First-principles data

Calculations on HfSeH2 (R3m, no. 160) with r2SCAN meta-GGA (remark: without LO-TO splitting) yield a highest optical phonon frequency at Γ of 1396 cm^-1.
With MACE-MPA-0 (machine-learned potential), we obtain for Zn4SSe2Te (Pmm2) (remark: without LO-TO splitting) a highest optical phonon frequency at Γ of 272 cm^-1.
With r2SCAN meta-GGA, we obtain for SrMg2P2 (P-3m1, no. 164) a density ρ of 2.840 g/cm^3, a mean nearest-neighbour distance of 2.704 Å, an a-axis length of 4.294 Å, a c lattice constant of 7.257 Å and an average P-site bond length (4 nearest neighbors) of 2.603 Å.
With r2SCAN meta-GGA, we obtain for TlBi (P4/mmm) (remark: doubtful: it relaxed to a cell whose proportions differ from the given one's by over 8%) a calculated energy band gap of 0.00 eV.
Calculations on Rh7Sn (Fm-3m, no. 225) with DFT (PBEsol) (remark: doubtful) yield an average DOS within approximately ±0.2 eV of the Fermi level of 0.962 states/eV per atom.
With DFT-LDA, we obtain for HgGeF6 (R-3) a formation energy from the elements of -2.27 eV atom⁻¹.
With DFT (PBEsol), we obtain for In2Ga2AlAs2Sb3 (Cm) an arithmetic mean of the Voigt and Reuss shear moduli of 28.64 GPa, an aggregate Young's modulus Y (VRH) of 72.80 GPa, an ω_max(Γ) of the simulation cell of 316.9 cm^-1, a mixing enthalpy with respect to Cm Ga4AlAs2Sb3 and Cm In4AlAs2Sb3 of 2.978 meV/atom, a Poisson's ratio (Voigt–Reuss–Hill average) of 0.271 and a HV (empirical estimate) of 4.325 GPa.
With DFT (PBEsol), we obtain for SrNi2Cd (R-3m, no. 166) an average DOS within approximately ±0.2 eV of the Fermi level of 0.577 states/eV per atom, an arithmetic mean of the Voigt and Reuss shear moduli of 25.59 GPa, an aggregate Young's modulus Y (VRH) of 67.53 GPa, a stiffness matrix element C11 of 146.2 GPa, a stiffness matrix element C12 of 80.29 GPa and a stiffness matrix element C13 of 18.59 GPa.
With PET-MAD-S 1.6 (machine-learned potential), we obtain for Hf4InPC2 (P-6m2, no. 187) a lowest q = 0 optical phonon frequency ν_opt (minus sign if imaginary) of 53.76 cm^-1.
Calculations on Y3PdAl3Ge2 (P-62m, no. 189) with DFT (PBEsol) yield a stiffness matrix element C33 of 182.7 GPa, a stiffness matrix element C44 of 91.26 GPa, a Poisson's ratio (Voigt–Reuss–Hill average) of 0.238, an isotropic aggregate VP of 5.579 km s⁻¹, a transverse acoustic velocity vT in polycrystalline form of 3.272 km s⁻¹ and a Debye temperature from elastic wave velocities of 402.3 K.
With DFT-LDA, we obtain for Cs2BiF6 (P-3m1, no. 164) a calculated energy band gap of 0.00 eV.
Calculations on Ga6Se5S (P3m1, no. 156) (uniaxially strained by +1.6% along [1-100]) with PET-OMAD-S+D3(BJ) (machine-learned potential) yield a total energy per atom referenced to zero strain of 1.589 meV/atom and a σ_uniaxial (tensile > 0) of 1.389 GPa.
With r2SCAN meta-GGA, we obtain for Ag5In (C2/m, no. 12) an incompressibility of 97 GPa.
With DFT (PBEsol), we obtain for CdZr2N (R3m, no. 160) a Debye temperature from elastic wave velocities of 382.6 K.
With PET-OMAD-S (machine-learned potential), we obtain for LaPd4Zn (F-43m, no. 216) a cell volume per atom of 17.7 Å³ per atom.
Calculations on Sr2AgZn (P4/mmm, no. 123) with DFT-LDA yield a formation energy from the elements of -0.19 eV atom⁻¹.
Calculations on SrAlAuS3 (Cmcm) with MACE-MPA-0 (machine-learned potential) yield a lowest q = 0 optical phonon frequency ν_opt (minus sign if imaginary) of -116.7 cm^-1.
Calculations on PdPt2Bi2 (R-3m, no. 166) (biaxially strained by +1% in the (0001) plane) with SevenNet-0 (machine-learned potential) yield a total energy per atom referenced to zero strain of 1.416 meV/atom and a mean biaxial stress (tension positive) of 0.999 GPa.
With PET-MAD-S 1.6 (machine-learned potential), we obtain for In3P2Sb (Imm2) a lowest q = 0 optical phonon frequency ν_opt (minus sign if imaginary) of 52.04 cm^-1, an average lattice thermal conductivity at 300 K of 16.27 W/(m K) and an isotopically pure lattice thermal conductivity κ_pure at 300 K, averaged over x, y and z of 16.39 W/(m K).
With r2SCAN meta-GGA, we obtain for IrAl5 (I4/mcm, no. 140) an average DOS within approximately ±0.4 eV of the Fermi level of 0.265 states/eV per atom.
With DFT-LDA, we obtain for Ga4AlN4P (R3m, no. 160) (remark: doubtful: it includes the strain energy of another functional's geometry) a formation energy from the elements of -0.70 eV atom⁻¹.
With DFT (PBEsol), we obtain for HfSe (P63/mmc) a density ρ of 11.46 g/cm^3, a mean nearest-neighbour distance of 2.703 Å, an a-axis length of 3.411 Å, a c lattice constant of 7.405 Å and an average Hf-site bond length (6 nearest neighbors) of 2.703 Å.
Calculations on Ag2B (Immm) with HSE06 hybrid DFT yield a cell volume per atom of 14.7 Å³ per atom.
With r2SCAN meta-GGA, we obtain for B2 nickel monoaluminide (uniaxially strained by +1% along [110]) an average DOS within approximately ±0.2 eV of the Fermi level of 0.408 states/eV per atom, a ⟨vF⟩ of 7.077 10⁵ m/s, a total energy per atom referenced to zero strain of 0.975 meV/atom and a σ_uniaxial (tensile > 0) of 2.663 GPa.
Calculations on WMoRhAg (Pmmm, no. 47) with DFT (PBEsol) yield an average DOS within approximately ±0.2 eV of the Fermi level of 0.925 states/eV per atom, a ⟨vF⟩ of 3.497 10⁵ m/s, an arithmetic mean of the Voigt and Reuss shear moduli of 103.6 GPa, an aggregate Young's modulus Y (VRH) of 274.4 GPa, an isotropically averaged Drude plasma energy of 5.639 eV and an orientationally averaged ρλ figure of merit of 7.373 10⁻¹⁶ Ω m².
Calculations on MgSO4 (Cmcm) (at 7.5 GPa) with DFT-LDA yield an arithmetic mean of the Voigt and Reuss shear moduli of 70.00 GPa, an aggregate Young's modulus Y (VRH) of 175.8 GPa, a Poisson's ratio (Voigt–Reuss–Hill average) of 0.256, an isotropic aggregate VP of 7.891 km s⁻¹ and a transverse acoustic velocity vT in polycrystalline form of 4.521 km s⁻¹.
With HSE06 hybrid DFT, we obtain for MnGa2O4 (P-3m1) (remark: not the ground state) a calculated energy band gap of 0.00 eV.
Calculations on Ti2PtCuIn2 (P-6m2) with DFT (PBEsol) yield an average DOS within approximately ±0.2 eV of the Fermi level of 0.784 states/eV per atom, an arithmetic mean of the Voigt and Reuss shear moduli of 48.56 GPa, an aggregate Young's modulus Y (VRH) of 130.6 GPa, a stiffness matrix element C11 of 229.3 GPa, a stiffness matrix element C12 of 141.5 GPa and a stiffness matrix element C13 of 77.65 GPa.
Calculations on LuAlTa2O8 (P2/m, no. 10) with DFT (PBEsol) (remark: doubtful) yield an electron effective mass of 0.88 mₑ.
With PET-MAD-S 1.6 (machine-learned potential), we obtain for PbZn3Hg2S5Se (Cm) a formation energy from the elements of -0.63 eV atom⁻¹.
With DFT (PBEsol), we obtain for CdZn3O4 (P-4m2, no. 115) an electron effective mass of 0.08 mₑ.
Calculations on L12 PtCu3 (biaxially strained by +1.2% in the (001) plane) with HSE06 hybrid DFT yield a cell volume per atom of 12.9 Å³ per atom.